DFT results

Sr3Ir2H12 in P-3m1 was studied in r2SCAN, where its B0 equals 44 GPa.

Ta₂Al₃ in C2/m was studied in r2SCAN, where its B0 equals 151 GPa.